Calculated properties

Crystal & Symmetry & System & Theory & Remark & Result \\
\hline
CdGa$_{4}$Sb$_{4}$S & #160 & - & HSE06 & - & calculated band gap 0.73 eV \\
Ta$_{4}$WMo & #38 & - & EAM (force field) & - & shear modulus (VRH average) 85.44 GPa; Hill-averaged Young's modulus 226.3 GPa; frequency of the highest optical mode at Γ in the computed cell 209.2 cm-1; ΔH$_{mix}$ relative to W$_{5}$Mo (Cmmm) and Ta$_{5}$Mo (Cmmm) -5.613 meV atom⁻¹; polycrystalline Poisson's ratio ν (Hill average) 0.325; longitudinal wave velocity of the polycrystalline aggregate 4.509 km/s \\
Cd$_{4}$SnSe$_{5}$ & #139 & - & HSE06 & - & E$_{f}$ -0.56 eV atom⁻¹ \\
B4 MgSe & - & biaxially strained by -1.2% in the (10$\bar{1}$0) plane & PBEsol & - & E(ε) − E(0) 1.487 meV atom⁻¹; average of the two in-plane principal stresses (tension taken as positive) -0.737 GPa \\
ScO & #194 & - & optB86b-vdW & doubtful & ⟨v$_{F}$⟩ 3.564 10⁵ m/s \\
Al$_{2}$PSb & #26 & P = 6 GPa & r²SCAN & - & d$_{max}$ from Al to its first coordination shell 2.599 Å; ΔV/V$_{0}$ -7.046 % \\
Sn3SiGe4 & Cm & - & PBEsol & - & density of states within about 0.2 eV of the Fermi energy 0.117 states/eV per atom \\
Sr$_{2}$F$_{2}$ClBr & #99 & - & r²SCAN & doubtful & orientationally averaged effective hole mass (harmonic average) 1.675 m0 \\
Ga$_{4}$NAs$_{2}$Sb & #121 & P = 1.5 GPa & r²SCAN & - & cell volume per atom 20.1 Å³ per atom \\
CaAgIn$_{2}$ & #160 & - & r²SCAN & - & density of states within about 0.2 eV of the Fermi energy 0.349 states/eV per atom; ⟨v$_{F}$⟩ 8.097 10⁵ m/s; intraband plasma frequency ω$_{p}$ (isotropic average) 5.282 eV; ω$_{p}$ (basal plane) 5.535 eV; c-axis Drude plasma frequency 4.738 eV; ρ × λ (directional average) 16.26 10⁻¹⁶ Ω m² \\
Ru2CuNi & P4mm & - & PBEsol & - & ρ × λ (directional average) 5.763 10⁻¹⁶ Ω m²; ρλ figure of merit for basal-plane transport 4.916 10⁻¹⁶ Ω m²; c-axis resistivity–mean free path product 8.794 10⁻¹⁶ Ω m²; polycrystalline Poisson's ratio ν (Hill average) 0.280; longitudinal wave velocity of the polycrystalline aggregate 6.181 km/s; S-wave velocity of the polycrystalline material 3.418 km/s \\
MnNi4 & Immm & - & PBEsol+DMFT & - & highest long-lived on-site d-electron moment in the paramagnetic (PM) phase 3.457 Bohr magnetons; largest instantaneous d-electron local moment 3.635 Bohr magnetons \\
Zr$_{4}$NiPd & #123 & - & rev-vdW-DF2 & doubtful: it includes the strain energy of another functional's geometry & E$_{f}$ -0.39 eV atom⁻¹ \\
Tl2SnZn2Te4 & C2/m & - & r²SCAN & - & calculated minimum direct band gap 0.956 eV \\
SrCdSi & #194 & - & BEEF-vdW & - & cell volume per atom 27.2 Å³ per atom \\
MgZr$_{2}$Al & #139 & - & PBEsol & - & single-crystal elastic constant C13 72.99 GPa; single-crystal elastic constant C33 115.7 GPa; single-crystal elastic constant C44 79.10 GPa; intraband plasma frequency ω$_{p}$ (isotropic average) 4.381 eV; ω$_{p}$ (basal plane) 4.902 eV; c-axis Drude plasma frequency 3.085 eV \\
Lu3ScS8 & P1 & - & AM05 & doubtful: it includes the strain energy of another functional's geometry & E$_{f}$ -1.57 eV atom⁻¹ \\
Co$_{2}$Al$_{2}$Si & #164 & - & PBEsol & - & bulk resistivity at room temperature 11.0 μΩ-cm \\
BeCd$_{3}$Te$_{4}$ & #38 & - & LDA & - & cell volume per atom 29.6 Å³ per atom \\
Al$_{2}$Ru & #123 & - & r²SCAN-L & - & cell volume per atom 13.9 Å³ per atom \\
MgHg$_{4}$Se$_{2}$Te$_{3}$ & #160 & - & r²SCAN & - & E$_{f}$ -0.38 eV atom⁻¹ \\
Na$_{3}$Sr$_{3}$P$_{2}$Sb & #189 & - & PBEsol & - & softest optical mode frequency at q = 0 (negative if unstable) 75.58 cm-1 \\
Hf$_{2}$TaSn & #40 & - & r²SCAN & - & E$_{f}$ -0.14 eV atom⁻¹ \\
VMoIrAu & #47 & - & PBEsol & - & E$_{f}$ -0.11 eV atom⁻¹ \\
Nd$_{2}$AuZnSi$_{2}$ & #187 & P = 4 GPa & WC & - & net spin moment 1.22 μB per atom \\
Mg$_{5}$ZnO$_{6}$ & #155 & biaxially strained by +0.5% in the (0001) plane & LDA & - & calculated band gap 2.70 eV \\
SrAg5Cd & I-4m2 & - & r²SCAN & - & phonon-limited basal-plane resistivity at 300 K 10.76 μΩ-cm; e-ph resistivity at 300 K (I ∥ c) 14.22 μΩ-cm; λ$_{ep}$ 0.301; average distance an electron travels between collisions at 300 K 14.60 nm \\
YMnPb & #194 & at the lattice parameters of ScMnPb & PBEsol+SOC & - & calculated band gap 0.00 eV \\
RhCu & Amm2 & - & PBEsol & without LO-TO splitting & ω$_{max}$(Γ) 249 cm-1 \\
VNO & #109 & - & r²SCAN+rVV10 & - & E$_{f}$ -1.57 eV atom⁻¹ \\
La$_{2}$IrRh & #225 & - & HSEsol+SOC & - & calculated band gap 0.00 eV \\
CsVBr$_{6}$ & #12 & - & HSE06 & - & softest optical mode frequency at q = 0 (negative if unstable) 22.81 cm-1 \\